Simulation summary

[HISS+SOC] tetragonal Au2CuSn [P4/mmm]: density of states within about 0.2 eV of the Fermi level = 0.245 states/eV per atom, mean Fermi velocity = 12.55 10⁵ m/s
[PBEsol] tetragonal Zr3ScAg4 [I4mm]: density of states within about 0.2 eV of the Fermi level = 0.624 states/eV per atom
[SOGGA] tetragonal CaCo2Ge2 [I4/mmm]: density of states within about 0.2 eV of the Fermi level = 0.451 states/eV per atom
[PBEsol] Nb2Al3 [P4/m], on the lattice of Zr2Al3: density of states within about 0.2 eV of the Fermi level = 0.577 states/eV per atom
[r2SCAN] CdSiAs2 [P-4m2]: density of states within about 0.2 eV of the Fermi level = 0.056 states/eV per atom
[PBEsol+SOC] rhombohedral NiRhF6 [R-3]: density of states within about 0.2 eV of the Fermi level = 0.757 states/eV per atom, largest spin moment on one atom = 1.688 μB, largest orbital moment on one atom, in size = 0.140 μB
[r2SCAN] cubic Zn2Si [Fm-3m]: density of states within about 0.2 eV of the Fermi level = 0.190 states/eV per atom, mean Fermi velocity = 10.22 10⁵ m/s
[MS-B86bl] RhIn2 [Cmc21]: density of states within about 0.2 eV of the Fermi level = 0.395 states/eV per atom
[SG4] tetragonal KCu2As2 [I4/mmm]: density of states within about 0.2 eV of the Fermi level = 0.289 states/eV per atom
[r²SCAN-L] Ti4TaPd3 [P4/mmm]: density of states within about 0.2 eV of the Fermi level = 1.147 states/eV per atom
[LDA] RuIr3 [I4/mmm]: density of states within about 0.2 eV of the Fermi level = 0.940 states/eV per atom, mean Fermi velocity = 6.491 10⁵ m/s
[optB86b-vdW] orthorhombic ZrNbMo [Imma]: density of states within about 0.2 eV of the Fermi level = 1.049 states/eV per atom
[optB88-vdW+U] monoclinic Ca4AgAs [P2/m]: density of states within about 0.2 eV of the Fermi level = 0.591 states/eV per atom
[LDA] trigonal Sc2HfCu2 [P-3m1]: density of states within about 0.2 eV of the Fermi level = 1.173 states/eV per atom
[TPSS] tetragonal HfAuCu [P4/nmm], on the lattice of HfPdCu: density of states within about 0.2 eV of the Fermi level = 0.448 states/eV per atom
[LDA] tetragonal ScPt5Si [P4/mmm]: density of states within about 0.2 eV of the Fermi level = 0.358 states/eV per atom